Calculated properties

rhombohedral BiGaSe2Te (R3m) by PBE+D3(BJ) => theoretical density 7.047 g/cc, average distance from each atom to its closest neighbor 2.797 Å, unit-cell edge length a 4.047 Å, lattice constant c 28.12 Å, ⟨dNN⟩ (Bi site, 6-fold coordination) 2.948 Å